compound & space group & case & method & result \\
\hline
AuHf8C4SeBr7 & P3m1 & (0001) surface & the study of adsorption in HSE06 (starting from r2SCAN's structures) & hydrogen adsorption energy calculated with the HSE06 hybrid functional -1.06 eV; ΔE_ads(OH) at the HSE06 level -0.10 eV; HSE06 adsorption energy difference E_ads(H) − E_ads(OH) -0.95 eV \\
CsS3Se3 & P1 & - & r2SCAN+rVV10 & shear modulus μ 5 GPa; elastic modulus (E) 12 GPa \\
CsLaIrSi4 & Cmcm & - & r²SCAN & average volume per atom 23 Å³/atom \\
(110) MoO3 surface & I-42d & on: anion & r2SCAN+U & ΔE_H* (anion site) -1.12 eV \\
Ge2Ir2KZn & P4/nmm & - & r2SCAN+rVV10 & average volume per atom 20 Å³/atom \\
Ge6N8Sr & Imm2 & - & r²SCAN & density ρ 5.17 g/cm^3; formation energy ΔEcp relative to the most competing phases -15 meV/atom; E_coh 4.55 eV/atom \\
Hf3MnN5Sc & Cm & - & r²SCAN & bulk modulus B0 243 GPa \\
O3PtZn & R-3 & - & r²SCAN & bulk modulus B0 182 GPa \\